compound; case; functional; height between the outermost atoms [Å]; mean distance from the doped site to its 6 nearest neighbours [Å]; change in area per atom [%]
Sb2Se2Te; silicon-on-antimony substitution (SiSb) (next to 6 Se) in a sheet, under -1.6% of biaxial strain in its plane, 12.5% Si; DFT-LDA; 6.973; 2.620; 0.000
titanium diselenide; scandium-on-titanium substitution (ScTi) in a sheet, 8.33% Sc; r2SCAN meta-GGA; 3.106; 2.668; 0.910